DFT results

HSE run on zinc-blende GaAs (F-43m, cubic), Hf_Ga, lowest formation energy configuration for each q (remark: a charge isn't stable at this strain) finished: hydrostatic strain-induced shift in formation energy for charge state q = 0 at ΔV/V = +1.5% = -83 meV, strain-induced change in formation energy of the defect in charge state 0, most favourable orientation, (001) biaxial strain of +2% = -196 meV, ΔE_form (+1% strain, uniaxial stress ∥ [110], q = 0, most stable orientation) = -45 meV